{"formula": "SnO2 (P42/mnm) with Nb on 3.12% of the Sn sites (8.6×10²⁰ cm⁻³)", "case": "periodic array of neutral dopants, at the undoped r2SCAN lattice, no spin-orbit coupling", "xc": "r²SCAN", "remark": "not checked against measurements; its carriers are neither clearly free nor bound", "mean energy of the lowest majority-spin Nb d level in the conduction band (above the valence band edge) [eV]": 2.57, "bottom of the lowest majority-spin Nb d level in the conduction band (above the valence band edge) [eV]": 2.49, "top of the lowest majority-spin Nb d level in the conduction band (above the valence band edge) [eV]": 2.61, "filling of the lowest majority-spin Nb d level in the conduction band [%]": 57, "share on Nb of the lowest majority-spin Nb d level in the conduction band [%]": 65}
{"formula": "monoclinic (P21/c) Hf0.5Zr0.5O2 where Al and Si occupy 12.5% and 6.25% of the cation sites and compensating vacancies occupy 3.12% of the O sites", "case": "stress-free, one quasi-random Hf13Zr13Al4Si2O62 cell", "xc": "r2SCAN+rVV10", "effective coordination number of Si": 4.0, "mean bond length of Si [Å]": 1.649, "effective coordination number of O": 2.8, "mean bond length of O [Å]": 2.019}